Compound & Symmetry & System & Theory & Remark & Result \\
\hline
PdTe2 & P-3m1, #164 & (10-10) surface plane, 14.2 Å slab & PBE & - & mean NN distance 2.685 Å; distance between the top and bottom atomic planes of the slab 12.90 Å; minimum nearest-neighbour distance 2.677 Å \\
Al4SiO8 & C2/m, #12 & (001) surface plane, 7.4 Å slab & PBEsol & - & mean NN distance 1.778 Å; distance between the top and bottom atomic planes of the slab 6.665 Å; minimum nearest-neighbour distance 1.728 Å \\
Ga3PSb2 & Imm2, #44 & (100) surface plane, 8.3 Å slab & r2SCAN & - & mean NN distance 2.444 Å; distance between the top and bottom atomic planes of the slab 6.993 Å; minimum nearest-neighbour distance 2.317 Å \\
sphalerite ZnSe & - & (110) surface plane, 10.1 Å slab & PBE & - & mean NN distance 2.442 Å; distance between the top and bottom atomic planes of the slab 8.435 Å; minimum nearest-neighbour distance 2.414 Å \\
In2PAs & R3m & (11-20) surface, 4.3 Å film & PBE & - & mean NN distance 2.549 Å; distance between the top and bottom atomic planes of the slab 2.830 Å; minimum nearest-neighbour distance 2.514 Å \\
L12 MnZn3 & Pm-3m, #221 & (111) surface plane, 6.6 Å slab & PBE & not the ground state & mean NN distance 2.680 Å; distance between the top and bottom atomic planes of the slab 4.628 Å; minimum nearest-neighbour distance 2.669 Å \\
CoCuSn2 & P-3m1 & (10-10) surface, 3.4 Å film & PBEsol & - & mean NN distance 2.503 Å; distance between the top and bottom atomic planes of the slab 1.908 Å; minimum nearest-neighbour distance 2.498 Å \\
BiTaSe4 & Cm & sheet, 2 layers & PBE+D3(BJ) & - & mean NN distance 2.628 Å; thickness between the outermost atoms 9.759 Å; mean spacing of neighbouring layers 6.233 Å \\
ordered Mg0.25Cd0.25Zn0.5O & Amm2, #38 & (010) surface plane, 3.9 Å slab & PBEsol & - & mean NN distance 1.941 Å; distance between the top and bottom atomic planes of the slab 2.806 Å; minimum nearest-neighbour distance 1.916 Å \\
Ba2Sb & I4/mmm & (100) surface, 7.9 Å film & PBE & - & mean NN distance 3.560 Å; distance between the top and bottom atomic planes of the slab 6.750 Å; minimum nearest-neighbour distance 3.375 Å \\
RuRhCoAl3 & Amm2, #38 & (010) surface plane, 6.2 Å slab & PBEsol & - & mean NN distance 2.494 Å; distance between the top and bottom atomic planes of the slab 4.267 Å; minimum nearest-neighbour distance 2.441 Å \\
C40 NbSi2 & P6222, #180 & (0001) surface plane, 10.9 Å slab & PBEsol & - & mean NN distance 2.574 Å; distance between the top and bottom atomic planes of the slab 8.838 Å; minimum nearest-neighbour distance 2.545 Å \\
epsilon-GaTe & P-6m2, #187 & ultrathin sheet, 1L & rev-vdW-DF2 & - & mean NN distance 2.570 Å; thickness between the outermost atoms 5.013 Å; unit-cell parameter a 4.098 Å \\
WGeSi & C2/m & (100) surface, 8.3 Å film & PBEsol & - & mean NN distance 2.577 Å; distance between the top and bottom atomic planes of the slab 6.590 Å; minimum nearest-neighbour distance 2.497 Å \\
LiFeP & P4/nmm & (100) surface, 7.4 Å film & PBE & doubtful & mean NN distance 2.314 Å; distance between the top and bottom atomic planes of the slab 5.519 Å; minimum nearest-neighbour distance 2.137 Å \\
Mo6C5 & C2/m, #12 & (110) surface plane, 4.4 Å slab & r2SCAN & - & mean NN distance 2.018 Å; distance between the top and bottom atomic planes of the slab 3.142 Å; minimum nearest-neighbour distance 1.969 Å \\
TaWO4 & Cmmm, #65 & (010) surface plane, 7.1 Å slab & PBE & - & mean NN distance 1.965 Å; distance between the top and bottom atomic planes of the slab 6.984 Å; minimum nearest-neighbour distance 1.873 Å \\
Sn4Te5SSe2 & - & sheet & PBEsol & - & mean NN distance 2.776 Å; thickness between the outermost atoms 3.727 Å; unit-cell parameter a 3.861 Å; b-axis length 13.78 Å; average distance from S to its 3 nearest neighbors 2.623 Å; average distance from Te to its 3 nearest neighbors 2.914 Å \\
ordered WSe1.75S0.25 & R3m, #160 & ultrathin sheet, 1L & r²SCAN+D3(BJ) & - & mean NN distance 2.488 Å; thickness between the outermost atoms 3.377 Å; unit-cell parameter a 6.570 Å \\
MoB4 & Immm & (110) surface, 5.1 Å film & PBE & - & mean NN distance 1.807 Å; distance between the top and bottom atomic planes of the slab 3.108 Å; minimum nearest-neighbour distance 1.693 Å \\
GeSe2 & Fdd2, #43 & (010) surface plane, 21.6 Å slab & PBEsol & - & mean NN distance 2.379 Å; distance between the top and bottom atomic planes of the slab 20.57 Å; minimum nearest-neighbour distance 2.361 Å \\
half-Heusler TiPtGe & - & (110) surface plane, 10.5 Å slab & PBEsol & - & mean NN distance 2.511 Å; distance between the top and bottom atomic planes of the slab 8.399 Å; minimum nearest-neighbour distance 2.469 Å \\
Y2Sc3N5 & Immm, #71 & (010) surface plane, 4.6 Å slab & PBEsol & - & mean NN distance 2.155 Å; distance between the top and bottom atomic planes of the slab 2.791 Å; minimum nearest-neighbour distance 2.092 Å \\
Nb2C & Pnma, #62 & (100) surface plane, 5.4 Å slab & r2SCAN & - & mean NN distance 2.118 Å; distance between the top and bottom atomic planes of the slab 4.036 Å; minimum nearest-neighbour distance 2.087 Å \\
BaScO2I & Cmcm & (100) surface, 12.1 Å film & PBEsol & - & mean NN distance 2.325 Å; distance between the top and bottom atomic planes of the slab 13.89 Å; minimum nearest-neighbour distance 1.875 Å \\
Th2S3-type Ti2O3 & - & (100) surface plane, 3.9 Å slab & PBE & - & mean NN distance 1.957 Å; distance between the top and bottom atomic planes of the slab 3.803 Å; minimum nearest-neighbour distance 1.862 Å \\
Hf4ZnSn & C2/m, #12 & (010) surface plane, 5.4 Å slab & PBEsol & - & mean NN distance 2.882 Å; distance between the top and bottom atomic planes of the slab 3.678 Å; minimum nearest-neighbour distance 2.830 Å \\
Ti4AgCu & P4/mmm & (110) surface, 8.2 Å film & PBEsol & - & mean NN distance 2.650 Å; distance between the top and bottom atomic planes of the slab 6.030 Å; minimum nearest-neighbour distance 2.539 Å \\
Zr3N2 & R-3c, #167 & (0001) surface plane, 7.8 Å slab & PBEsol & - & mean NN distance 2.137 Å; distance between the top and bottom atomic planes of the slab 6.843 Å; minimum nearest-neighbour distance 2.042 Å \\
FePd & P63/mmc, #194 & (10-10) surface plane, 9.3 Å slab & PBEsol & - & mean NN distance 2.561 Å; distance between the top and bottom atomic planes of the slab 7.940 Å; minimum nearest-neighbour distance 2.472 Å \\
TiGeO4 & Cmmm & (010) surface, 12.9 Å film & PBEsol & - & mean NN distance 1.864 Å; distance between the top and bottom atomic planes of the slab 12.36 Å; minimum nearest-neighbour distance 1.800 Å \\
InBi & - & slab model of the (110) surface, ~10 Å thick, outermost Bi replaced by N & PBE & - & mean NN distance 2.297 Å; thickness between the outermost atoms 4.426 Å; distance from a substituent to the closest unsubstituted atom of the slab 2.137 Å \\